PdAgS4 (space group P2/c) | PBEsol | N(E) within ~0.4 eV of EF 0.499 states/eV per atom
Mg₂Nb₁₆C₉ (space group C2/m), middle impurity pair | r2SCAN | N(E) within ~0.4 eV of EF 0.491 states/eV per atom | pair association energy (negative favors association) -0.204 eV
SrNiSi (space group P2₁3) | PBEsol | N(E) within ~0.4 eV of EF 0.328 states/eV per atom | G_Hill 32.59 GPa | Young's modulus E in the Hill approximation 85.54 GPa | elastic constant C11 111.6 GPa | elastic constant C12 58.24 GPa | elastic constant C44 37.27 GPa
Ti2TaSi6 (space group C222), neutral Ta-on-Ti antisite, 36-atom cell | HSE06 | N(E) within ~0.4 eV of EF 0.220 states/eV per atom
hcp Co (space group P6₃/mmc), substitutional rhenium, substitution level 1/36 | PBEsol | N(E) within ~0.4 eV of EF 1.034 states/eV per atom | near-EF spin polarization -35.00 % | net spin magnetization integrated over the cell 50.89 μ_B | maximum local spin moment 1.654 μ_B
Mg₃Pt₁₂Au (space group P4/mmm), zinc on the magnesium site (site 1 of 2), substitution level 1/6 | PBEsol | N(E) within ~0.4 eV of EF 0.796 states/eV per atom
FeRh₄Si₂ (space group R3̄m), nickel on the iron site, substitution level 1/4 | r2SCAN | N(E) within ~0.4 eV of EF 0.373 states/eV per atom | near-EF spin polarization -16.30 % | net spin magnetization integrated over the cell 14.25 μ_B | maximum local spin moment 3.331 μ_B
BaAgO₂ (space group P4/mmm), neutral silver on the barium site, simulation box of 32 atoms | mBEEF | N(E) within ~0.4 eV of EF 0.258 states/eV per atom
NbWMo₂Se₈ (space group Imm2) | r2SCAN (remark: doubtful: the cell's symmetry or starting geometry may have kept it from a lower structure) | N(E) within ~0.4 eV of EF 0.260 states/eV per atom
MgPd2Au5 (space group Pbam) | r2SCAN | N(E) within ~0.4 eV of EF 0.256 states/eV per atom
Zr₅AlSn₃ (space group P6₃/mcm), lead on the aluminum site, substitution level 1/4 | LDA | N(E) within ~0.4 eV of EF 0.665 states/eV per atom
TiMoS₂Se₂ (space group P3m1), neutral titanium vacancy defect, simulation box of 24 atoms | HSE06+D3(BJ) (remark: doubtful: the cell, or its vacuum, may be too small for this result) | N(E) within ~0.4 eV of EF 0.013 states/eV per atom
Ru₄Al₃B₂ (space group P4/mmm), neutral aluminum vacancy defect (next to 8 Ru), simulation box of 36 atoms | PBEsol | N(E) within ~0.4 eV of EF 0.446 states/eV per atom
Ru₂Al₃ (space group I4/mmm), germanium on the ruthenium site, substitution level 1/10 | HSE03 | N(E) within ~0.4 eV of EF 0.253 states/eV per atom
Pt₄NiCuAl₉ (space group P1) | PBEsol | N(E) within ~0.4 eV of EF 0.467 states/eV per atom
TiCu₃S₄ (space group P4̄3m) | PBEsol | N(E) within ~0.4 eV of EF 0.696 states/eV per atom
Ge₂SbS₃ (space group P1̄), neutral sulfur vacancy defect (next to 1 Ge and 2 Sb), simulation box of 36 atoms | r2SCAN+SOC | N(E) within ~0.4 eV of EF 0.198 states/eV per atom
Pt₂Si (space group P31m), lead on the silicon site (site 1 of 2), substitution level 1/9 | optB88-vdW | N(E) within ~0.4 eV of EF 0.193 states/eV per atom
ordered W₀.₅Mo₀.₅Ge₀.₅Si₁.₅ (space group Cmcm), gallium on the germanium site, 25% Ga doping | HSE06 | N(E) within ~0.4 eV of EF 0.174 states/eV per atom
BaMgAu₂Ga (space group I4̄m2), cadmium on the gold site, substitution level 1/10 | HSE06 | N(E) within ~0.4 eV of EF 0.469 states/eV per atom
ordered CaCd₀.₇₅Hg₀.₂₅Ge (space group I4̄2m) | PBEsol | N(E) within ~0.4 eV of EF 0.281 states/eV per atom | mixing energy relative to CaHgGe and CaCdGe in the P4/nmm structure -2.529 meV atom⁻¹
TiIrCoAl (space group F4̄3m), manganese on the iridium site, substitution level 1/8 | r2SCAN (remark: doubtful) | N(E) within ~0.4 eV of EF 0.286 states/eV per atom | near-EF spin polarization 88.81 % | net spin magnetization integrated over the cell 6 μ_B | maximum local spin moment 1.237 μ_B
Sc₃Se (space group Pnma) | AM05 | N(E) within ~0.4 eV of EF 1.101 states/eV per atom
ZrTi₃MoC₄ (space group Cm) | r2SCAN | N(E) within ~0.4 eV of EF 0.430 states/eV per atom | mixing energy relative to Ti₄MoC₄ and Zr₄MoC₄ in the I4/m structure 40.74 meV atom⁻¹